Crystal, Functional, Remark, Segregation energy referenced to the identical defect in bulk TiN (negative values favor segregation) [eV]
diffusion of the interstitial Cu along the Σ13 (320)[001] symmetric tilt grain boundary in rock-salt TiN, r2SCAN, not checked against measurements, -6.74